{"compound": "Nb2CS2", "space_group": "R-3m", "system": "P substituting for S, 1 in 14", "method": "DFT-LDA", "remark": "doubtful: it includes the strain energy of another functional's geometry", "substitution energy E_sub [eV]": 1.7}
{"compound": "BiGaS3 (bismuth gallium sulfide)", "system": "freestanding sheet", "method": "RPBE", "EA [eV]": 4.5}
{"compound": "Ti2WSi6 (titanium tungsten silicide)", "space_group": "C222, No. 21", "system": "(001) facet, film thickness 12.9 Å", "method": "GGA-PBEsol", "surface formation energy [J m-2]": 2.2}
{"compound": "corundum-type Lu2S3", "method": "r2SCAN meta-GGA", "formation energy [eV per atom]": -2.3}
{"compound": "CoNiSi4 (cobalt nickel silicide)", "space_group": "P4/nmm, No. 129", "method": "GGA-PBEsol", "density of electronic states g(E) within roughly 0.4 eV on either side of the Fermi level [states/eV per atom]": 0.202}
{"compound": "ordered Hf0.5Zr0.5Si", "system": "(001)-oriented slab, slab thickness of about 12 Å, indexed in the ordered cell, Zr atoms nearest the surface replaced with Ti", "method": "GGA-PBEsol", "average nearest-neighbour interatomic distance [Å]": 2.537, "vertical height h between the lowest and highest atoms [Å]": 10.87, "distance from a substituted site to the nearest host atom in the film [Å]": 2.481}
{"compound": "VCrSe2", "space_group": "P-3m1", "method": "SevenNet-0 (machine-learned potential)", "remark": "not the ground state", "formation energy [eV per atom]": -0.4}
{"compound": "AlSe (aluminum selenide)", "space_group": "C2/m, No. 12", "system": "freestanding sheet, thickness of 3 layers", "method": "CHGNet 0.3.0+D3(BJ) (machine-learned potential)", "cleaving energy [J m-2]": 0.6}
{"compound": "PdNiSi4 (palladium nickel silicide)", "space_group": "R-3m, No. 166", "system": "(11-20) facet, film thickness 5.9 Å", "method": "GGA-PBEsol", "remark": "doubtful", "density of electronic states g(E) within roughly 0.2 eV on either side of the Fermi level [states/eV per atom]": 0.473}
{"compound": "Y2ScGaN4 (yttrium scandium gallium nitride)", "space_group": "R3m, No. 160", "system": "(11-20) facet, film thickness 6.6 Å", "method": "GGA-PBE", "calculated min. direct gap [eV]": 1.375}
{"compound": "Ga2AsSb", "space_group": "P3m1", "method": "HSE06 hybrid DFT", "calculated electronic band gap [eV]": 0.0, "lab value": "GaAs0.5Sb0.5 (alloy, F-43m): band gap = 0.81 eV"}
{"compound": "cotunnite-type SrH2", "space_group": "Pnma", "system": "(001) surface, 18.0 Å film", "method": "GGA-PBE", "calculated electronic band gap [eV]": 3.1}
{"compound": "In4GaSbAs4", "space_group": "Imm2", "method": "GGA-PBE", "remark": "doubtful: it includes the strain energy of another functional's geometry", "excess enthalpy over a mechanical mixture of Imm2 In4GaSb5 and Imm2 In4GaAs5 [meV atom⁻¹]": 1.714}
{"compound": "NaZnSb", "space_group": "P4/nmm", "system": "Au substituting for Zn, 1 in 8", "method": "r2SCAN meta-GGA", "density of electronic states g(E) within roughly 0.4 eV on either side of the Fermi level [states/eV per atom]": 0.162}
{"compound": "ordered InP0.5As0.5", "space_group": "P-4m2, No. 115", "system": "S(As) center, 1 out of 8", "method": "r2SCAN meta-GGA", "substitution energy E_sub [eV]": 0.2}
{"compound": "CuPt-ordered InGaSb2", "space_group": "R3m", "system": "As substituting for Sb (next to 3 Ga and 1 In), 1 in 14", "method": "DFT-LDA", "substitution energy E_sub [eV]": 0.0}